First-principles data

In₂NiAg (space group F-43m) / PBE / electronic density of states near the Fermi level (within about 0.2 eV) 0.387 states/eV per atom / mean Fermi velocity ⟨v_F⟩ 6.926 10⁵ m/s
NbWS₄ (space group P-6m2) / LDA / electronic density of states near the Fermi level (within about 0.2 eV) 0.418 states/eV per atom
PdPtTe₂ (space group P-3m1) / PBE / electronic density of states near the Fermi level (within about 0.2 eV) 0.521 states/eV per atom / mean Fermi velocity ⟨v_F⟩ 5.584 10⁵ m/s
TiPtSi₂ (space group P2₁/m), +2.25% biaxial strain parallel to (001), zero out-of-plane strain / r2SCAN / electronic density of states near the Fermi level (within about 0.2 eV) 0.339 states/eV per atom
HfTaTe₄, isolated sheet, isotropic in-plane strain of +2% / PBE / electronic density of states near the Fermi level (within about 0.2 eV) 0.514 states/eV per atom / elastic strain energy 6.099 meV atom⁻¹ / average in-plane stress σ_2D (+ tensile, − compressive) 1.253 N/m
AgCuAl₂ (space group P-6m2), +3% biaxial strain parallel to (10-10), zero out-of-plane strain / LDA / electronic density of states near the Fermi level (within about 0.2 eV) 0.269 states/eV per atom
Co₂Pt₂GeSi₃ (space group Pm) / PBE / electronic density of states near the Fermi level (within about 0.2 eV) 0.234 states/eV per atom
YZnIn (space group Imma), -1.5% uniaxial deformation along [010] / revPBE / electronic density of states near the Fermi level (within about 0.2 eV) 0.839 states/eV per atom / elastic strain energy 1.470 meV atom⁻¹ / uniaxial normal stress (compression negative) -1.377 GPa
HfTa₂ (space group Fd-3m), constrained to the HfV₂ lattice / PBEsol / electronic density of states near the Fermi level (within about 0.2 eV) 1.310 states/eV per atom
RuNiGeSi (space group P21/m), +4.5% biaxial strain in the (010) plane, other dimensions held / PBEsol / electronic density of states near the Fermi level (within about 0.2 eV) 0.439 states/eV per atom / elastic strain energy 71.64 meV atom⁻¹ / average of the two in-plane principal stresses (tension taken as positive) 16.87 GPa
HfZrSe₂Te₂ (space group P2/m), +2.4% uniaxial deformation along [001] / rVV10 / electronic density of states near the Fermi level (within about 0.2 eV) 0.164 states/eV per atom / elastic strain energy 3.929 meV atom⁻¹ / uniaxial normal stress (compression negative) 1.843 GPa
GaAlNAs (space group R3m) / TPSS / electronic density of states near the Fermi level (within about 0.2 eV) 0.141 states/eV per atom
MoVS₄ (space group P-6m2), -3.6% biaxial strain parallel to (0001) / PBE+D3(BJ) / electronic density of states near the Fermi level (within about 0.2 eV) 0.381 states/eV per atom / spin polarization around the Fermi energy -12.91 % / largest on-site spin moment 0.401 μ_B / elastic strain energy 36.42 meV atom⁻¹ / average of the two in-plane principal stresses (tension taken as positive) -10.13 GPa
Co₂Ni₂GeSi₃ (space group Pm) / vdW-DF / electronic density of states near the Fermi level (within about 0.2 eV) 0.427 states/eV per atom
B2 CdY (space group Pm-3m) / PBEsol / electronic density of states near the Fermi level (within about 0.2 eV) 1.151 states/eV per atom / mean Fermi velocity ⟨v_F⟩ 3.028 10⁵ m/s
Ti₂Mo₂CN₃ (space group P3m1), -1.5% uniaxial deformation along [0001] / rSCAN (remark: doubtful) / electronic density of states near the Fermi level (within about 0.2 eV) 0.393 states/eV per atom / spin polarization around the Fermi energy -30.25 % / largest on-site spin moment 0.556 μ_B